{"formula": "Sn2Ge4SeTe5", "sg": "C2/m, No. 12", "xc": "SevenNet-0 (machine-learned potential)", "volume per atom [Å³/atom]": 28}
{"formula": "TaWCo3Cu", "sg": "R3m", "xc": "HSE06", "volume per atom [Å³/atom]": 13}
{"formula": "beta-Cr2N", "sg": "P-31m, No. 162", "measured": "formation enthalpy = -25.6 kcal/mol, or -0.37 eV/atom (298 K)", "xc": "r²SCAN+rVV10", "ΔE_f [eV per atom]": -0.3}
{"formula": "HfNAt", "sg": "Pmmn, No. 59", "xc": "PET-MAD-S 1.6+D3(BJ) (machine-learned potential)", "B_0 [GPa]": 43}
{"formula": "NaLiGeTeO6", "sg": "R3, No. 146", "xc": "WC", "CBM effective mass [m0]": 0.49}
{"formula": "Ga7NAs6", "sg": "R3m, No. 160", "case": "keeping the In7NAs6 lattice", "xc": "r2SCAN", "density of states N(E) averaged over approximately E_F ± 0.4 eV [states/eV per atom]": 0.100}
{"formula": "Nb6C5N", "sg": "P-31m, No. 162", "xc": "PBEsol", "wavenumber of the lowest-lying optical phonon at the Brillouin zone centre (negative if imaginary) [cm⁻¹]": 183.2}
{"formula": "Fe3Ir8", "sg": "C2/m, No. 12", "case": "strained +1.12% in shear between [001] and [010]", "xc": "PBEsol+DMFT", "maximum dynamically screened moment of a d shell in the paramagnetic state [Bohr magnetons]": 1.176, "largest unscreened (instantaneous) d-shell local moment [Bohr magnetons]": 2.150, "quasi-particle mass in units of the bare band mass": 1.806}
{"formula": "Ta8Nb2Pd", "sg": "C2/m, No. 12", "xc": "SevenNet-0 (machine-learned potential)", "B_0 [GPa]": 191}
{"formula": "Rb2O", "sg": "Fm-3m", "case": "on the lattice of K2O", "xc": "SevenNet-0 (machine-learned potential)", "speed of sound (longitudinal, polycrystalline) [km/s]": 4.056, "polycrystalline shear wave velocity [km/s]": 1.999, "Θ_D (elastic) [K]": 236.4}
{"formula": "AgCuIn2S4", "sg": "I-42m, No. 121", "case": "strained +1.12% in shear between [001] and [110]", "xc": "PBEsol", "reflectivity R(λ = 589 nm) [%]": 25.01, "n(589 nm)": 2.755, "k (589 nm)": 0.771, "n(193 nm)": 2.014, "k (193 nm)": 1.890}
{"formula": "MnPtNi2N", "sg": "P4/mmm", "case": "spins up-up-down", "xc": "N12", "density of states N(E) averaged over approximately E_F ± 0.4 eV [states/eV per atom]": 0.939, "spin polarisation in the vicinity of the Fermi level [%]": -0.61, "maximum local spin moment [Bohr magnetons]": 2.878, "E − E(FM start) [meV per Mn atom]": -38.30}